1. hydroxylated β-Ga2O3(010), with 5.8 terminal OH and 5.8 bridging OH per nm², reaction O-H* + O-GaCl2* → (O)2GaCl* + HCl (later ligand exchange; following O-H* + GaCl3 → O-GaCl2* + HCl; the grafted Ga is bonded to one O and two OH of the surface), 1.37 nm² cell: r2SCAN+rVV10 (remark: this method missed its lab check on barriers; a lower path may exist; the saddle may be that of another motion) E_act 1.48 eV, reverse reaction barrier relative to the adsorbed product state 0.11 eV, overall barrier height, largest energy difference between any state and a later, higher one, counting desorption 1.81 eV
2. OH-terminated α-Al2O3(0001) with a bridging-OH coverage of 15.3 per nm², reaction O-H* + Ni(acac)2 → O-Ni(acac)* + Hacac (first ligand exchange), 1.37 nm² cell: HSE06-D3(BJ)//r2SCAN+rVV10 (remark: r2SCAN+rVV10 missed its lab check on barriers; a spin crossing wasn't calculated; a structure isn't fully relaxed) activation energy from the adsorbed state 0.83 eV, overall barrier height, largest energy difference between any state and a later, higher one, counting desorption 1.60 eV
3. 2×1 dimer-reconstructed diamond(100) surface, one H per dimer atom, etch step (*C)2(*CH)CH + H(g) → (*C)(*CH)CH2 + *C• (H• breaking the C-C back bond), 1.01 nm² cell: rev-vdW-DF2//r2SCAN+rVV10 (remark: r2SCAN+rVV10 missed its lab check on barriers; semilocal DFT tends to lower or remove radicals' barriers) activation energy from the adsorbed state 1.49 eV, ΔE_TS (relative to the separated reactants) 1.39 eV, barrier height for the reverse reaction 0.80 eV, overall barrier (largest rise from any state to a later one) 1.49 eV
4. amorphous Al3O3N, reaction Al-N + NH3 → Al-NH2 + H-N of one molecule with one Al-N bond, at one 1.88 Å bond picked for a low transition state and for a low product, with the attacked Al bonded to 4 O and 1 N, and the leaving N to 4 Al at angles of 89°, 109° and 110° to the bond: rev-vdW-DF2 on r2SCAN+rVV10 geometries (remark: barely checked against measurements; a learned potential made the glass; other bonds change too; probably about 0.2 eV too low, to judge by coupled cluster on molecules; the search is unsure in glasses with a metal; includes the molecule's move from another atom, where it may react more easily; the attacked bond doesn't fully break) ΔE‡ relative to the molecule's lowest minimum beside the bond 0.82 eV